DFT results

r2SCAN+D3(BJ) run on Ga3AlP2As2 in No. 8 finished: calculated E_g^dir = 1.639 eV